Simulation summary

Calculations on orthorhombic Ca4Co3NiO4 [No. 69] with HSE06 (remark: doubtful: it includes the strain energy of another functional's geometry) yield an energy of mixing from CaNiO and CaCoO in the P42/mmc structure of 40.02 meV/atom.